DFT results

Within r²SCAN+rVV10, an N atom (in C4H13N2OSn; bonded to 2 C and Sn; accepting an H bond from O) of the adsorbed product of the step O-Sn(NMe2)3* + H2O → O-Sn(NMe2)2(OH)* + HNMe2 (earlier: Sn(NMe2)4 binds at O-H and loses NMe2 as HNMe2) on hydroxylated (111) surface of bixbyite-type In$_{2}$O$_{3}$ with a bridging OH coverage of 3.4 nm⁻² (adsorbate coverage of 0.56 per nm²) (remark: the product may have lower forms) is found to have a bonded N–C distance of 1.47 Å, a bonded N–Sn distance of 2.12 Å, a H···acceptor distance of the hydrogen bond accepted from O of 1.52 Å and a perpendicular height above the outermost heavy atom of the adsorbate-free substrate of 1.7 Å.